DFT-PBEsol predicts that O atom adsorption on the (110) surface of cubic ruthenium aluminide (Pm-3m, #221) (unreconstructed, with the step along [1-11], on the vicinal (5 4 -1) surface with terraces 10.9 Å wide, one O per 10.3 Å of step, with O at the step, bonded to 1 Al of the step's edge, 1 Ru of the step's edge and 1 Ru of the step's foot) (remark: not checked against measurements; on a coarse k-mesh; may be a saddle) has an E − E(most stable step site) of 0.20 eV.